{"formula": "Li3Nd3W2O12", "sg": "Ia-3d", "xc": "DFT (r2SCAN)", "remark": "without LO-TO splitting", "highest zone-center phonon frequency [cm-1]": 811}
{"formula": "MgGa2GeN4", "sg": "I-42m", "xc": "DFT (r2SCAN)", "remark": "without LO-TO splitting", "highest zone-center phonon frequency [cm-1]": 728}
{"formula": "Ba3CrNb2O9", "sg": "P-3m1", "xc": "r2SCAN+U", "remark": "without LO-TO splitting", "highest zone-center phonon frequency [cm-1]": 717}
{"formula": "Mg2VO3(PO4)", "sg": "Cm", "xc": "DFT (r2SCAN)", "remark": "without LO-TO splitting", "highest zone-center phonon frequency [cm-1]": 1079}
{"formula": "K2NaInF6", "sg": "Fm-3m", "xc": "DFT (r2SCAN)", "remark": "has imaginary modes; without LO-TO splitting", "highest zone-center phonon frequency [cm-1]": 536}
{"formula": "tetragonal YOF", "xc": "DFT (r2SCAN)", "remark": "has imaginary modes; without LO-TO splitting", "highest zone-center phonon frequency [cm-1]": 556}
{"formula": "Ag2CuAsSe4", "sg": "I-4", "xc": "r2SCAN+rVV10", "remark": "has imaginary modes; without LO-TO splitting", "highest zone-center phonon frequency [cm-1]": 248}
{"formula": "Ba5Nb2O9(O2)", "sg": "C2/c", "xc": "DFT (r2SCAN)", "remark": "has imaginary modes; without LO-TO splitting", "highest zone-center phonon frequency [cm-1]": 856}